Simulation summary

substoichiometric polar Pca2_1 HfO2 with uncompensated oxygen vacancies occupying 3.12% of the O sublattice, no applied stress, Hf32O62 model cell, single-domain crystal, axis convention: 1 the longest axis, 3 parallel to P on the fluorite-referenced branch | r2SCAN+rVV10 (remark: not checked against measurements) | piezoelectric charge constant d33: -3.2 pm/V | piezoelectric charge constant d31: -1.9 pm/V | piezoelectric charge constant d32: -1.8 pm/V | piezoelectric charge constant d15: -1.9 pm/V | piezoelectric charge constant d24: 6.6 pm/V | effective thin-film piezoelectric constant d33,f, clamped in plane, along c: -4.40 pm/V
w-AlN:Ga with Ga at 66.7% of cation sites, fully relaxed, single Ga32Al16N48 SQS, single domain | r2SCAN+rVV10 (remark: this method missed its lab check) | piezoelectric charge constant d33: 3.2 pm/V | piezoelectric charge constant d31: -1.6 pm/V | piezoelectric charge constant d15: -3.2 pm/V | effective thin-film piezoelectric constant d33,f, clamped in plane, along c: 2.38 pm/V
wurtzite GaN with Nd on 25% of the cation sites, stress-free, one quasi-random Ga36Nd12N48 cell, single domain | GGA-PBEsol (remark: the same calculation in r2SCAN+rVV10 missed its lab check) | piezoelectric charge constant d33: 9.4 pm/V | piezoelectric charge constant d31: -4.8 pm/V | piezoelectric charge constant d15: -7.2 pm/V | effective thin-film piezoelectric constant d33,f, clamped in plane, along c: 5.21 pm/V
wurtzite GaN with Y on 50% of the cation sites, stress-free, one quasi-random Ga24Y24N48 cell, single domain | GGA-PBEsol (remark: the same calculation in r2SCAN+rVV10 missed its lab check) | piezoelectric charge constant d33: 42.9 pm/V | piezoelectric charge constant d31: -18.1 pm/V | piezoelectric charge constant d15: -3.3 pm/V | effective thin-film piezoelectric constant d33,f, clamped in plane, along c: 16.92 pm/V
wurtzite Zn0.67Mg0.33O with Al on 12.5% of the cation sites and compensating vacancies on 6.25% of the cation sites, stress-free, one quasi-random Zn23Mg16Al6O48 cell, single domain | r2SCAN+rVV10 (remark: this method missed its lab check) | piezoelectric charge constant d33: 20.9 pm/V | piezoelectric charge constant d31: -8.5 pm/V | piezoelectric charge constant d15: -10.0 pm/V | effective thin-film piezoelectric constant d33,f, clamped in plane, along c: 10.63 pm/V
wurtzite ZnO with scandium substituted on 4.17% of cation sites and a compensating cation-vacancy concentration of 2.08% of cation sites, fully relaxed, single Zn45Sc2O48 SQS, single domain | r2SCAN+rVV10 (remark: this method missed its lab check; functionals disagree widely) | piezoelectric charge constant d33: 23.5 pm/V | effective thin-film piezoelectric constant d33,f, clamped in plane, along c: 12.01 pm/V
w-Al0.75Sc0.25N:Y with Y at 16.7% of cation sites, fully relaxed, single Al28Sc12Y8N48 SQS, single domain | HSE (remark: the same calculation in r2SCAN+rVV10 missed its lab check) | piezoelectric charge constant d33: 27.5 pm/V | piezoelectric charge constant d31: -10.5 pm/V | piezoelectric charge constant d15: -3.1 pm/V | effective thin-film piezoelectric constant d33,f, clamped in plane, along c: 13.40 pm/V
wurtzite AlN with 6.25% Zn on the cation sublattice compensated by V_N on 2.08% of N sites, fully relaxed, single Al45Zn3N47 SQS, single domain | GGA-PBEsol (remark: the same calculation in r2SCAN+rVV10 missed its lab check) | piezoelectric charge constant d33: 6.8 pm/V | piezoelectric charge constant d31: -2.7 pm/V | piezoelectric charge constant d15: -3.4 pm/V | effective thin-film piezoelectric constant d33,f, clamped in plane, along c: 5.09 pm/V
polar orthorhombic (Pca21) ZrO2 with Zn on 6.25% of the cation sites and compensating vacancies on 3.12% of the O sites, stress-free, one quasi-random Zr30Zn2O62 cell, single domain, axis 1 the long one and 3 along the polarization as counted from fluorite | HSE (remark: not checked against measurements) | piezoelectric charge constant d33: -0.6 pm/V | piezoelectric charge constant d31: -3.5 pm/V | piezoelectric charge constant d32: -2.7 pm/V | piezoelectric charge constant d15: -1.8 pm/V | piezoelectric charge constant d24: 10.3 pm/V | effective thin-film piezoelectric constant d33,f, clamped in plane, along c: -2.29 pm/V
wurtzite AlN with Mg on 8.33% of the cation sites and Hf on 8.33% of the cation sites, stress-free, one quasi-random Al40Mg4Hf4N48 cell, single domain | GGA-PBEsol (remark: the same calculation in r2SCAN+rVV10 missed its lab check) | piezoelectric charge constant d33: 10.5 pm/V | piezoelectric charge constant d31: -4.1 pm/V | piezoelectric charge constant d15: -3.3 pm/V | effective thin-film piezoelectric constant d33,f, clamped in plane, along c: 7.16 pm/V
polar orthorhombic (Pca21) HfO2 with Si on 6.25% of the cation sites, stress-free, one quasi-random Hf30Si2O64 cell, single domain, axis 1 the long one and 3 along the polarization as counted from fluorite | r2SCAN+rVV10 (remark: not checked against measurements; uncertain, as one strain is very soft) | piezoelectric charge constant d33: -3.2 pm/V | piezoelectric charge constant d31: -7.0 pm/V | piezoelectric charge constant d32: -0.6 pm/V | piezoelectric charge constant d15: -12.0 pm/V | piezoelectric charge constant d24: 8.4 pm/V
polar o-HfO2 co-doped on the cation sublattice with La (3.12%) and Ta (3.12%), fully relaxed (zero stress), one Hf30LaTaO64 SQS realization, single ferroelectric domain, Voigt axes 1 ∥ long lattice vector and 3 ∥ P counted from fluorite | LDA (remark: not checked against measurements) | piezoelectric charge constant d33: -2.9 pm/V | piezoelectric charge constant d31: -1.9 pm/V | piezoelectric charge constant d32: -1.6 pm/V | piezoelectric charge constant d15: -1.7 pm/V | piezoelectric charge constant d24: 7.9 pm/V | effective thin-film piezoelectric constant d33,f, clamped in plane, along c: -4.10 pm/V